Computed values

compound, system, functional, remark, result
clean Si(001)-(2×1) surface, "reaction C2H4(g) → C2H4* (addition to dangling bonds; one C atom bonds to each site) at the two atoms of one dimer (bare Si and bare Si), A = 2.36 nm² per surface cell", rev-vdW-DF2//r²SCAN+rVV10, r2SCAN+rVV10 missed its lab check on barriers, activation barrier from the adsorbed state 0.09 eV; transition-state energy relative to the separated reactants -0.66 eV; backward reaction barrier 1.41 eV
"methylated amorphous SiO₂ as a model for SiOCH, with 2.8 Si–CH₃ nm⁻² and 1.4 OH nm⁻²", "reaction O-H* + MoCl5 → O-MoCl4* + HCl, A = 1.45 nm² per cell", rev-vdW-DF2//r²SCAN+rVV10, r2SCAN+rVV10 missed its lab check on barriers; one patch of a glass that a learned potential made; the slab may have a lower form, E_a from the adsorbed state 0.59 eV; transition-state energy relative to the separated reactants -0.06 eV
Cl-covered Si(001)-2×1, "reaction SiH3(g) + Cl* → SiH3Cl(g) (abstraction by a radical) at a surface Ge atom next to Ge, A = 2.36 nm² per surface cell", HSE06-D3(BJ)//r²SCAN+rVV10 with a ωB97M-V cluster correction, r2SCAN+rVV10 missed its lab check on barriers; a barrierless path may exist, "activation barrier from the adsorbed state 0.02 eV; transition-state energy relative to the separated reactants -0.12 eV; backward barrier from the adsorbed products 1.33 eV; energetic span δE, max(E_j − E_i) with state j after state i, desorption included 0.31 eV"
hydroxylated m-HfO₂(1̄11) with 2.3 terminal and 2.3 bridging OH groups per nm², "reaction O-MoCl4* + H2O → O-MoCl3(OH)* + HCl (co-reactant's ligand exchange; following O-H* + MoCl5 → O-MoCl4* + HCl; the grafted Mo is bonded to two O of the surface), A = 1.31 nm² per surface cell", HSE06-D3(BJ)//r²SCAN+rVV10, r2SCAN+rVV10 missed its lab check on barriers; a higher saddle may lie on the way; the barrier may be largely the molecule's release from another site, activation barrier from the adsorbed state 2.11 eV; transition-state energy relative to the separated reactants 0.72 eV; backward barrier from the adsorbed products 0.55 eV